DFT results

Ti replacing Al in amorphous Al2O3 between ruthenium (0001) electrodes, d = 2.3 Å from the electrode's outermost plane, interface 1, 3 O + 2 Ru coordination, 10.5×10¹³ cm^-2 / r²SCAN (remark: one site in one model; another form of the defect shifts it differently; only its sign was checked against measurements) / shift in electron barrier height (positive if the EWF increases) -0.15 eV